Calculated properties

Compound	Symmetry	Functional	Result
C12H22Co5O14	P-1	r2SCAN+rVV10	elastic constant C11 70.5 GPa; elastic constant C12 30.9 GPa; elastic constant C13 41.1 GPa; elastic constant C22 55.6 GPa; elastic constant C23 23.3 GPa; elastic constant C33 137 GPa
Sc3MgN	Pm	r2SCAN meta-GGA	elastic constant C46 -5.9 GPa
TlPt2S3	P-3m1	r2SCAN meta-GGA	elastic constant C11 116 GPa; elastic constant C12 38.8 GPa; elastic constant C13 19.5 GPa; elastic constant C33 25.4 GPa; elastic constant C44 12.9 GPa; elastic constant C14 5.3 GPa
LaPd5	P6/mmm	r2SCAN meta-GGA	elastic constant C11 198 GPa; elastic constant C12 114 GPa; elastic constant C13 105 GPa; elastic constant C33 218 GPa; elastic constant C44 47.4 GPa
Hf2NbTe2	I4/mmm	r2SCAN+rVV10	elastic constant C11 177 GPa; elastic constant C12 85.1 GPa; elastic constant C13 15.6 GPa; elastic constant C33 56.5 GPa; elastic constant C44 21.6 GPa; elastic constant C66 82.8 GPa
Ti3Sb	Cmcm	r2SCAN meta-GGA	elastic constant C11 186 GPa; elastic constant C12 84.3 GPa; elastic constant C13 88.3 GPa; elastic constant C22 206 GPa; elastic constant C23 53.9 GPa; elastic constant C33 222 GPa
Ba2Ca(HPO4)2(H2PO4)2	P2_1/c	r2SCAN meta-GGA	elastic constant C46 -4.2 GPa
LaYTeSe	R3m	r2SCAN+rVV10	elastic constant C11 107 GPa; elastic constant C12 38.2 GPa; elastic constant C13 57.2 GPa; elastic constant C33 123 GPa; elastic constant C44 53.2 GPa; elastic constant C14 -13.6 GPa
MnPdZn2	I4/mmm	r2SCAN meta-GGA	elastic constant C11 170 GPa; elastic constant C12 113 GPa; elastic constant C13 106 GPa; elastic constant C33 145 GPa; elastic constant C44 82.2 GPa; elastic constant C66 81.0 GPa
Ca5Ni2Sb	I4/mcm	r2SCAN meta-GGA	elastic constant C11 65.7 GPa; elastic constant C12 26.9 GPa; elastic constant C13 30.1 GPa; elastic constant C33 43.1 GPa; elastic constant C44 27.1 GPa; elastic constant C66 23.3 GPa
GeNTe	Cm	r2SCAN+rVV10	elastic constant C44 4.3 GPa; elastic constant C55 2.0 GPa; elastic constant C66 20.4 GPa; elastic constant C15 0.8 GPa; elastic constant C25 -0.7 GPa; elastic constant C35 0.3 GPa
Nb3Co4B7	Cmcm	r2SCAN meta-GGA	elastic constant C44 192 GPa; elastic constant C55 205 GPa; elastic constant C66 209 GPa
La2O(CN2)2	C2/c	r2SCAN meta-GGA	elastic constant C44 39.7 GPa; elastic constant C55 42.3 GPa; elastic constant C66 29.9 GPa; elastic constant C15 13.7 GPa; elastic constant C25 7.3 GPa; elastic constant C35 0.6 GPa
La2CuAg3	Pmm2	r2SCAN meta-GGA	elastic constant C11 60.6 GPa; elastic constant C12 47.7 GPa; elastic constant C13 46.3 GPa; elastic constant C22 102 GPa; elastic constant C23 79.3 GPa; elastic constant C33 103 GPa
YCoGe	Pnma	r2SCAN meta-GGA	elastic constant C44 87.3 GPa; elastic constant C55 68.7 GPa; elastic constant C66 69.7 GPa
Sr4La2Sb3O2	I4/mmm	r2SCAN+rVV10	elastic constant C11 82.3 GPa; elastic constant C12 37.9 GPa; elastic constant C13 28.5 GPa; elastic constant C33 116 GPa; elastic constant C44 25.1 GPa; elastic constant C66 42.3 GPa
V3O4F2	Pc	r2SCAN+U	elastic constant C44 93.2 GPa; elastic constant C55 90.7 GPa; elastic constant C66 137 GPa; elastic constant C15 1.5 GPa; elastic constant C25 0.3 GPa; elastic constant C35 -5.3 GPa
C32H36N2	P-1	r2SCAN+rVV10	elastic constant C11 15.8 GPa; elastic constant C12 9.7 GPa; elastic constant C13 7.7 GPa; elastic constant C22 15.6 GPa; elastic constant C23 8.6 GPa; elastic constant C33 30.9 GPa
Fe2Ni3Ir5	C2/m	r2SCAN meta-GGA	elastic constant C46 -0.9 GPa
CsCa(CO3)F	P-62m	r2SCAN meta-GGA	elastic constant C11 99.9 GPa; elastic constant C12 38.1 GPa; elastic constant C13 29.9 GPa; elastic constant C33 94.9 GPa; elastic constant C44 22.7 GPa
RbBiSiS4	P2_1/c	r2SCAN+rVV10	elastic constant C11 62.7 GPa; elastic constant C12 11.1 GPa; elastic constant C13 12.7 GPa; elastic constant C22 54.5 GPa; elastic constant C23 7.3 GPa; elastic constant C33 42.7 GPa
monoclinic Y2O3	-	r2SCAN meta-GGA	elastic constant C46 7.8 GPa
BaSrBiSbO6	P-1	r2SCAN meta-GGA	elastic constant C45 -3.7 GPa; elastic constant C46 6.5 GPa; elastic constant C56 -1.3 GPa
La8Rh3Ir2	C2/m	r2SCAN meta-GGA	elastic constant C44 14.3 GPa; elastic constant C55 15.9 GPa; elastic constant C66 19.2 GPa; elastic constant C15 2.6 GPa; elastic constant C25 1.5 GPa; elastic constant C35 2.5 GPa
dellaite (Ca6Si3O11(OH)2)	-	r2SCAN meta-GGA	elastic constant C44 44.2 GPa; elastic constant C55 53.5 GPa; elastic constant C66 39.9 GPa; elastic constant C14 -4.7 GPa; elastic constant C15 -1.2 GPa; elastic constant C16 7.6 GPa
FeAsO4	P-1	r2SCAN+U	elastic constant C11 63.3 GPa; elastic constant C12 37.0 GPa; elastic constant C13 2.3 GPa; elastic constant C22 112 GPa; elastic constant C23 29.3 GPa; elastic constant C33 139 GPa
Sr2Zn3	Immm	r2SCAN meta-GGA	elastic constant C44 17.2 GPa; elastic constant C55 6.5 GPa; elastic constant C66 33.8 GPa
Eu2(C2O4)(HPO3)2·4H2O	P-1	r2SCAN meta-GGA	elastic constant C44 16.3 GPa; elastic constant C55 15.2 GPa; elastic constant C66 24.4 GPa; elastic constant C14 -1.8 GPa; elastic constant C15 7.1 GPa; elastic constant C16 -7.6 GPa
Nd6Si4S17	P-1	r2SCAN meta-GGA	elastic constant C45 -1.9 GPa; elastic constant C46 -2.1 GPa; elastic constant C56 4.8 GPa
LaCoIrSi2	I-4m2	r2SCAN meta-GGA	elastic constant C11 279 GPa; elastic constant C12 105 GPa; elastic constant C13 89.3 GPa; elastic constant C33 162 GPa; elastic constant C44 114 GPa; elastic constant C66 121 GPa
Ca2Pd3PtGa4	P-4m2	r2SCAN meta-GGA	elastic constant C11 110 GPa; elastic constant C12 80.9 GPa; elastic constant C13 97.4 GPa; elastic constant C33 135 GPa; elastic constant C44 34.3 GPa; elastic constant C66 30.2 GPa
K2ZnSi	Cmcm	r2SCAN meta-GGA	elastic constant C11 40.6 GPa; elastic constant C12 7.2 GPa; elastic constant C13 6.5 GPa; elastic constant C22 35.9 GPa; elastic constant C23 19.5 GPa; elastic constant C33 30.4 GPa